Computed values

diamond cubic Si (space group Fd-3m, no. 227), point defect Tc_Si, defect charge 0, total spin 1/2, point symmetry close to D2d by PBEsol on HSE06 geometries (remark: another electronic state than HSE06's; not a gapped ground state in this method) → total net spin on silicon atoms 0.98 electrons, total net spin on technetium atoms 0.02 electrons
4H-SiC (space group P63mc, no. 186), point defect Cr_Si, at the k site of Si, total magnetic moment 3 μ_B for q = -1 and 4 μ_B for q = -2 by HISS + one-dimensional multiphonon theory with HSE06 coupling (remark: such values missed their lab check badly, and real capture can be far faster) → σn (direct multiphonon, 300 K, q = -1) 2.6e-17 cm²